DFT results

Q: What does DFT (r2SCAN) give for NbSc2O5 [P2_1, No. 4] (nonmagnetic calculation)?
A: The theoretical density is 4.18 g/cc and the cohesive energy E_c is 6.98 eV atom⁻¹.

Task: estimate the DFT (r2SCAN) result for BeCrV5Nb2B4 [P4/mcc, No. 124].
Answer: theoretical density 6.34 g/cc, E_compound − E_competing phases 88 meV atom⁻¹, cohesive energy E_c 5.81 eV atom⁻¹ and density of states at the Fermi level 0.53 per eV per atom